Calculated properties

According to HSE06, C16H28Cl2Pt [P-1] has a theoretical lowest direct bandgap of 3.96 eV, a theoretical fundamental gap including spin–orbit effects of 3.78 eV and a theoretical E_g^dir (with SOC) of 3.82 eV.